{"compound": "CsK3Hg4Sb4", "space_group": "P2/m", "method": "SCAN", "calculated bandgap energy [eV]": 0.00}
{"compound": "Al3SbAs2", "space_group": "P3m1", "method": "PET-OMAD-S (machine-learned potential)", "compression modulus [GPa]": 61}
{"compound": "V2SSeTe2", "space_group": "P3m1", "method": "DFT (PBE)", "calculated bandgap energy [eV]": 0.00}
{"compound": "NaAsSe2", "space_group": "Cm", "method": "DFT (PBEsol)", "density [g/cm3]": 4.382, "average nearest-neighbor distance [Å]": 2.485, "a-axis length [Å]": 5.739, "b [Å]": 5.586, "c lattice constant [Å]": 6.070, "cell angle beta (conventional cell) [degrees]": 94.80}
{"compound": "MnCoPt2Pd2Ni2", "space_group": "Pmmm", "system": "(2,2) superlattice", "method": "vdW-DF2", "net magnetization [μ_B/atom]": 1.02}
{"compound": "MoSTe", "system": "2D slab, 2L, parallel, top-layer S over bottom-layer Mo", "method": "optB88-vdW", "remark": "doubtful", "electron work function [eV]": 3.66}
{"compound": "Al2Ga2PAs2Sb", "space_group": "Cm", "system": "(2,2) superlattice", "method": "DFT (r2SCAN)", "average electron effective mass [mₑ]": 0.12}
{"compound": "Mg3AsP", "space_group": "P-3m1", "system": "2 + 2 superlattice", "method": "DFT (PBEsol)", "mean clamped-ion dielectric constant": 10.12, "long-wavelength refractive index n_∞ averaged over polarisation directions": 3.181}
{"compound": "BP", "system": "sheet, two layers, turned 180°, B over a hollow", "method": "r²SCAN+rVV10", "bilayer binding energy [J/m²]": 0.209}
{"compound": "WMo3", "space_group": "P4/mmm", "method": "optB88-vdW", "DOS within ~0.4 eV of E_F [states/eV per atom]": 0.609}
{"compound": "Y2GaN3", "space_group": "P-3m1", "method": "DFT (PBEsol)", "average electron effective mass [mₑ]": 0.33}
{"compound": "AlN", "space_group": "F-43m", "method": "DFT (PBEsol)", "remark": "doubtful", "hole effective mass (harmonic mean over directions) [mₑ]": 0.646}
{"compound": "SnMgSiGeN4", "space_group": "Pm", "system": "(2,2) superlattice", "method": "DFT (r2SCAN)", "average electron effective mass [mₑ]": 0.59}
{"compound": "BaSrMoWO6", "space_group": "P4/mmm", "system": "(2,2) superlattice", "method": "DFT (PBEsol)", "density [g/cm3]": 7.817, "average nearest-neighbor distance [Å]": 2.150, "a-axis length [Å]": 3.996, "c lattice constant [Å]": 15.98, "average bond length from Mo to its 6 closest atoms [Å]": 2.002, "average bond length from W to its 6 closest atoms [Å]": 1.994}
{"compound": "BiSbSe3", "system": "2D slab, 2L, parallel, top-layer Se over bottom-layer Sb", "method": "hybrid DFT (HSE06)", "remark": "doubtful", "E_vac − E_VBM [eV]": 5.74}
{"compound": "In2Al2SbAsP2", "space_group": "Pmm2", "system": "(2,2) superlattice", "method": "DFT (PBEsol)", "density [g/cm3]": 4.434, "average nearest-neighbor distance [Å]": 2.482, "a-axis length [Å]": 4.134, "b [Å]": 16.73, "c lattice constant [Å]": 5.873, "average bond length from As to its 4 closest atoms [Å]": 2.536}
{"compound": "In3Ga3P5As", "space_group": "Cm", "system": "1 + 1 superlattice", "method": "MACE-MPA-0+D3(BJ) (machine-learned potential)", "Voigt–Reuss–Hill shear modulus [GPa]": 33.87, "VRH Young's modulus [GPa]": 88.17, "frequency of the highest optical mode at Γ in the computed cell [cm-1]": 357.5, "Poisson's ratio (Voigt–Reuss–Hill average)": 0.302, "empirical-model Hv [GPa]": 5.114, "longitudinal sound velocity v_l (polycrystalline) [km s⁻¹]": 5.087}
{"compound": "TaSTe", "system": "2D slab, two monolayers stacked with a 180° twist, sulfur above sulfur", "method": "PBE+D3(BJ)", "DOS within ~0.2 eV of E_F [states/eV per atom]": 0.735, "bilayer binding energy [J/m²]": 0.615}
{"compound": "K2Cu2MnCdS4", "space_group": "P-4m2", "system": "(1,1) superlattice", "method": "DFT (PBEsol)", "net magnetization [μ_B/atom]": 0.50}
{"compound": "cubic barium lead oxide", "space_group": "Pm-3m", "method": "DFT (PBE)", "calculated bandgap energy [eV]": 0.00}
{"compound": "tungsten(IV) sulfide", "system": "2D slab, bilayer, 180° twist, S above a hollow site", "method": "hybrid DFT (HSE06)", "calculated smallest valence-to-conduction band gap at the same k-point [eV]": 2.376}
{"compound": "MgZnO2", "space_group": "P3m1", "system": "4 + 4 superlattice", "method": "DFT (PBE)", "hole effective mass (harmonic mean over directions) [mₑ]": 0.887}
{"compound": "Pd2Ni2SeSTe2", "space_group": "P3m1", "system": "(1,1) superlattice", "method": "PBE+D2", "DOS within ~0.4 eV of E_F [states/eV per atom]": 0.614}
{"compound": "FePdNi2", "space_group": "P4/mmm", "method": "WC", "remark": "doubtful: it includes the strain energy of another functional's geometry", "formation energy per atom [eV atom⁻¹]": -0.06}
{"compound": "TaWSe2S2", "space_group": "P-6m2", "system": "(2,2) superlattice", "method": "rev-vdW-DF2", "formation energy per atom [eV atom⁻¹]": -0.88}
{"compound": "ScAlB2N4", "space_group": "P3m1", "system": "(1,1) superlattice", "method": "DFT (PBEsol)", "average electron effective mass [mₑ]": 1.13}
{"compound": "Ga2PAs", "space_group": "Pmn21", "method": "DFT (PBEsol)", "calculated bandgap energy [eV]": 0.71, "experimental value": "GaP0.5As0.5 (alloy, F-43m): band gap = 2.05 eV"}
{"compound": "MoS2", "system": "sheet, two layers, turned 180°, S over S", "method": "PET-MAD-S 1.6+D3(BJ) (machine-learned potential)", "bilayer binding energy [J/m²]": 0.286}
{"compound": "Ag4CoCuSn2", "space_group": "Pm", "system": "(1,1) superlattice", "method": "DFT (PBEsol)", "formation energy per atom [eV atom⁻¹]": 0.10}
{"compound": "Sn2SeS", "space_group": "P21/c", "system": "(2,2) superlattice", "method": "rev-vdW-DF2", "density [g/cm3]": 5.558, "average nearest-neighbor distance [Å]": 2.694, "a-axis length [Å]": 8.239, "b [Å]": 4.371, "c lattice constant [Å]": 11.56, "cell angle beta (conventional cell) [degrees]": 90.05}
{"compound": "SbGaSe2S", "system": "2D slab, double layer, interlayer rotation 180°, Se at the Sb top site", "method": "r²SCAN+rVV10", "calculated smallest valence-to-conduction band gap at the same k-point [eV]": 1.024}
{"compound": "HfSTe", "system": "sheet, two layers, parallel, Te over S", "method": "DFT-LDA", "DOS within ~0.2 eV of E_F [states/eV per atom]": 0.240}